* CCHCC(ads) → CHC(ads) + C2(ads) on Mo(110): RPBE//rev-vdW-DF2 forward activation barrier from the adsorbed reactant 0.37 eV
* the gas-phase dissociative electron attachment e⁻ + AlBr3(py) → AlBr3⁻ + pyridine, py: pyridine: PBE0-D3(BJ)//ωB97X-D3(BJ) (remark: not checked against measurements) thermochemical threshold at 0 K 0.10 eV
* Mo on Si's site in a stack of amorphous SiO2 between Mo(110) electrodes with 1.8 more O per nm², 2.4 Å from the outermost electrode plane at interface 1, site bonded to 4 O, 8.9×10¹³ cm⁻²: PBEsol (remark: one site in one model; includes another atom's leaving its site; includes a wider rearrangement of the stack; only its sign was checked against measurements) change in n-type Schottky barrier height, ΔSBH_n (positive with rising EWF) 0.23 eV
* gaseous ZnMe2, name: dimethylzinc: ωB97M-V//ωB97X-D3(BJ) energy change on structural relaxation of the cation after vertical ionization -0.41 eV
* ferroelectric orthorhombic ZrO2, Cr interstitial defect: r²SCAN (remark: this charge state isn't settled) minimum Cr–O interatomic distance in charge state +6 1.74 angstrom, minimum Cr–O interatomic distance in charge state +5 1.77 angstrom, minimum Cr–O interatomic distance in charge state +4 1.82 angstrom, minimum Cr–O interatomic distance in charge state +3 1.89 angstrom, minimum Cr–O interatomic distance in charge state +2 1.91 angstrom, minimum Cr–O interatomic distance in charge state +1 1.95 angstrom
* reaction Rh(acac)(CO)2* → Rh(CH3C(O)CHC(CH2)O)(CO)2* + H* on Rh(111) precovered with 10.2 Si per nm², 1.57 nm² cell, acac: acetylacetonate: harmonic transition-state theory on optB88-vdW//rev-vdW-DF2 (remark: the same calculation in rev-vdW-DF2 missed its lab check on clean surfaces' barriers; may be too fast, as any rise to the separated fragments isn't counted) log₁₀ of the forward rate constant k_f (s⁻¹) at 200 °C 2.5, log₁₀ of the forward rate constant k_f (s⁻¹) at 300 °C 4.2, log₁₀ of the forward rate constant k_f (s⁻¹) at 400 °C 5.5, log10 of the reaction probability per incident gas molecule at 300 °C 0.0
* L12 Zn3Nb: r²SCAN+rVV10//rev-vdW-DF2 (remark: not checked against measurements) ΔH_f(298 K), harmonic approximation -0.208 eV per atom
* Al/Ir-terminated IrAl(110) with one Al atom 4.4 Å below the surface replaced by Mg: r²SCAN+rVV10 on rescaled rev-vdW-DF2 geometries (remark: the same calculation in rev-vdW-DF2 missed its lab check on pure metals) substitutional formation energy E_form (Mg supplied by solid magnesium, Al removed to solid aluminum) 0.81 eV
* the reaction CH3CH(CH3)NC(CH3)NC(CH2)CH2* → CH3C(CH3)NC(CH3)NC(CH2)CH2* + H* on Cu(111): rev-vdW-DF2 (remark: not checked against measurements) reaction energy with each species adsorbed separately 0.71 eV
* rutile GeO2 (P4_2/mnm, tetragonal), Cr interstitial defect: r²SCAN minimum Cr–O interatomic distance in charge state +3 1.85 angstrom, minimum Cr–O interatomic distance in charge state +2 1.86 angstrom
* added fluorine atom in amorphous WN, in one cell, at the most stable site, with nearby atoms W 2.15, W 2.15, W 2.26, N 2.39, N 2.41, N 2.41 Å away: r²SCAN (remark: a learned potential made the glass) Bader charge on F -0.76 e, F partial volume (approx.) 5.8 Å^3, largest displacement of any host atom (here N) 0.26 angstrom
* gaseous IrMe2⁻, singlet, anion of: dimethyliridium: PBE0-D3(BJ)//ωB97X-D3(BJ) (remark: a ground state's spin is unsure) singlet-to-triplet electronic energy change 0.32 eV